Computed values

Within r2SCAN+rVV10, beta-PdBi2 is found to have an enthalpy of formation of -0.17 eV per atom.

Within r2SCAN+rVV10, SnGe8As in R-3m is found to have an enthalpy of formation of 0.00 eV per atom.

HgCd2F6 in P3_112 was studied in r2SCAN+rVV10, where its enthalpy of formation equals -2.24 eV per atom.

Within r²SCAN, Cs2CaGeO4 in I-4 is found to have an enthalpy of formation of -2.22 eV per atom.

Within r2SCANh, Li11CuZr4Nb4Te8O48 in P1 is found to have an enthalpy of formation of -2.11 eV per atom.

Ag11V12IF72 in Cm (non-spin-polarized) was studied in r²SCAN, where its enthalpy of formation equals -2.53 eV per atom.

Ca2Y8Th2C15 in P2/m was studied in GGA-PBEsol, where its enthalpy of formation equals -0.28 eV per atom.

Within r²SCAN, Li2Al2W3TeO16 in Cmm2 is found to have an enthalpy of formation of -2.30 eV per atom.

Within HSE, ordered Mg1.5Zn7.5GeF20 in P-1 is found to have an enthalpy of formation of -2.61 eV per atom.

ordered Ge0.5Si0.5 in I-4m2 was studied in r²SCAN, where its enthalpy of formation equals 0.01 eV per atom.

Within r2SCAN+U, HfV2O7 (hafnium pyrovanadate) in Pa-3 is found to have an enthalpy of formation of -2.82 eV per atom.

Within r²SCAN, Zn6Al10B in R3m is found to have an enthalpy of formation of 0.11 eV per atom.